Simulation summary

When As replacing Se (As_Se) (next to 2 Ge and 1 Sn) in monoclinic SnGeSe4 (#10) (1/16 substitution) is calculated with PET-OMAD-S (machine-learned potential) (remark: doubtful: it includes the strain energy of another functional's geometry), the substitution energy E_sub is 0.96 eV.
We ran PBEsol on hexagonal HfTiN2 (#187) and found that its N(E) within ~0.2 eV of E_F is 0.272 states/eV per atom and its average electron speed at the Fermi level is 4.994 10⁵ m/s.
We ran PBE on monoclinic GaAl5PSb3As2 (#6) and found that its heat of formation is -0.29 eV per atom.
We ran MACE-MPA-0 (machine-learned potential) on a neutral vacant Al site (Va_Al) (site 2 of 2) in monoclinic Sc3InAl2N6 (#5) (36-atom cell, μ_i = μ_i(pure element)) and found that its formation energy is 5.44 eV.